First-principles data

Formula; Space group; Method; Mean interband ε2 from 800 to 2500 nm
Ca2MgGe2; P4/mbm; r2SCAN; 16
Hf2TaRu5Si2; P4/mbm; r2SCAN; 11
Zr2FeCu; P4/mmm; r2SCAN; 31
HfTa2Fe3; P4/mmm; r2SCAN; 39
Ca8IrSn2; C2/m; r2SCAN; 19
CaRu2B6; Immm; r2SCAN; 36
Y3Cu4Ge2Si2; Immm; r2SCAN; 18
Sc4Ru3Al; R-3m; r2SCAN; 45
Ti3NbC2; R-3m; r2SCAN; 27
LaNiGa; C2/m; r2SCAN; 36
Sr2GaBiP; P2_1/m; r²SCAN+rVV10; 5.1
Ta2Pd9Zn; P4/mmm; r2SCAN; 28